[PBEsol] Sr4PBiO (I4mm, No. 107): theoretical smallest direct gap = 1.012 eV
[DSH] BeZnSeTe (R3m), +4.5% uniaxial strain along [1-100]: theoretical smallest direct gap = 2.468 eV
[rev-vdW-DF2] Bi2ScO4Br (P4/mmm, No. 123): theoretical smallest direct gap = 1.766 eV
[HSE06] ordered In0.75Al0.25Sb0.75As0.25 (Cm, No. 8), -1.5% [100] uniaxial strain, lateral dimensions fixed: theoretical smallest direct gap = 0.537 eV
[rev-vdW-DF2] LuK2RbBr6 (R3, No. 146): theoretical smallest direct gap = 4.332 eV
[rSCAN] AlGaScN3 (I4mm, No. 107), uniaxial strain ∥ [001]: +0.8%: theoretical smallest direct gap = 1.239 eV
[DSH] CuAuK2Se2 (C2/m, No. 12): theoretical smallest direct gap = 3.446 eV
[HSE06+D3] alpha-CO, 0.5 GPa: theoretical smallest direct gap = 7.858 eV
[SCAN0] tetragonal VLaO4, uniaxial strain ∥ [001]: +3%: theoretical smallest direct gap = 5.527 eV
[N12] In7As2P5 (R3m): theoretical smallest direct gap = 0.263 eV
[B1WC] SnPbSSe (R3m, No. 160): theoretical smallest direct gap = 0.362 eV
[HSE06] famatinite (Cu3SbS4), +2.4% biaxial strain parallel to (100) (remark: doubtful): theoretical smallest direct gap = 0.720 eV [expt.: unstrained Cu3SbS4 (famatinite, I-42m): band gap = 0.74 eV (298 K)]